Simulation summary

Crystal	Functional	Remark	ΔrE for separately adsorbed species [eV]
surface reaction C2H5_ads → CH3CH_ads + H_ads on single-crystal Ru(10-15)	rev-vdW-DF2	not checked against measurements	-0.22